AlInPAs in #25 (under biaxial strain of -3% in the (001) plane) was studied in GGA-PBEsol, where its strain energy Es equals 13.79 meV atom⁻¹ and its average in-plane stress (σxx + σyy)/2 (tensile > 0) equals -3.180 GPa. ordered Mg0.25Zn0.75O in #156 (under biaxial strain of -1.2% in the (11-20) plane) was studied in optB88-vdW, where its strain energy Es equals 1.889 meV atom⁻¹ and its average in-plane stress (σxx + σyy)/2 (tensile > 0) equals -1.921 GPa. alpha-Ga4GeO8 in #12 (+6.75% shear, axes [010] and [001]) was studied in PET-OMat-S+D3(BJ) (machine-learned potential), where its strain energy Es equals 13.14 meV atom⁻¹ and its shear stress σs equals 5.506 GPa. Within PET-MAD-S 1.6 (machine-learned potential), ZrWTe8 in P422 (+2% biaxial strain in the (110) plane) is found to have a strain energy Es of 5.353 meV atom⁻¹ and an average in-plane stress (σxx + σyy)/2 (tensile > 0) of 1.301 GPa. HfSrO3 in #127 (under uniaxial strain of -1.5% in the [110] direction) was studied in GGA-PBEsol, where its strain energy Es equals 2.896 meV atom⁻¹ and its stress along the uniaxial loading direction (positive for tension) equals -4.397 GPa. SnCuAg2 in #6 (uniaxial strain ∥ [010]: +3.6%, transverse dimensions constant) was studied in GGA-PBE (remark: doubtful), where its strain energy Es equals 7.130 meV atom⁻¹. KSc3VP4 in P-43m (-2.4% biaxial strain in the (001) plane) was studied in PET-OMat-S (machine-learned potential), where its strain energy Es equals 6.055 meV atom⁻¹ and its average in-plane stress (σxx + σyy)/2 (tensile > 0) equals -1.519 GPa. TaVC2 in #141 (under uniaxial strain of +1% in the [100] direction) was studied in PET-OMat-S (machine-learned potential), where its strain energy Es equals 1.643 meV atom⁻¹ and its stress along the uniaxial loading direction (positive for tension) equals 5.115 GPa. Within PET-OMat-S (machine-learned potential), TaTiBa2O6 in #123 (under biaxial strain of -1% in the (100) plane) is found to have a strain energy Es of 2.897 meV atom⁻¹ and an average in-plane stress (σxx + σyy)/2 (tensile > 0) of -3.415 GPa. ordered WS0.75Se1.25 in #8 (under uniaxial strain of -1.5% in the [010] direction) was studied in GFN1-xTB (tight binding), where its strain energy Es equals 2.468 meV atom⁻¹ and its stress along the uniaxial loading direction (positive for tension) equals -2.982 GPa. Within GGA-PBE, Ge2SiC in #156 ((0001) in-plane biaxial strain of +3%, no out-of-plane cell relaxation) is found to have a strain energy Es of 18.93 meV atom⁻¹ and an average in-plane stress (σxx + σyy)/2 (tensile > 0) of 5.745 GPa. Within PET-MAD-S 1.6+D3(BJ) (machine-learned potential), Ga2In2S3Se in #156 (under biaxial strain of +1% in the (0001) plane) is found to have a strain energy Es of 1.714 meV atom⁻¹ and an average in-plane stress (σxx + σyy)/2 (tensile > 0) of 1.103 GPa.